Simulation summary

La2MgCu2 (P4/mbm), r2SCAN structure by HSE06 + Boltzmann transport with a constant mean free path (remark: the same calculation in r2SCAN missed its lab check) → ordinary R<sub>H</sub> at 295 K (H ∥ a, low-field limit, negative if electron-like) -0.130 ×10⁻¹⁰ m³/C, low-field ordinary R<sub>H</sub> (295 K, H ∥ c) -1.94 ×10⁻¹⁰ m³/C, direction-averaged initial slope dρ_H/dB of the ordinary Hall resistivity at 295 K (negative if electron-like) -0.732 ×10⁻¹⁰ m³/C